DFT results

AlTa4C3 MAX phase, dilute limit of Ca doping
functional: DFT (r2SCAN)
Ca solution energy E_sol: 0.23 eV
calcium solution energy E_sol at saturation: 1.00 eV
Ca solute misfit volume ΔV: 5.6 Å^3

orthorhombic Ti5Si4 [Pnma], dilute limit of Ca doping
functional: DFT (r2SCAN)
Ca solution energy E_sol: 0.78 eV
calcium solution energy E_sol at saturation: 1.35 eV
Ca solute misfit volume ΔV: 12.9 Å^3

monoclinic Hf6ScN [C2/c], dilute limit of Ca doping
functional: DFT (r2SCAN)
Ca solution energy E_sol: 1.54 eV
calcium solution energy E_sol at saturation: 1.54 eV
Ca solute misfit volume ΔV: 5.9 Å^3

B19 IrMo [Pmma], dilute limit of Ca doping
functional: DFT (r2SCAN)
Ca solution energy E_sol: 2.29 eV
calcium solution energy E_sol at saturation: 2.84 eV
Ca solute misfit volume ΔV: 6.8 Å^3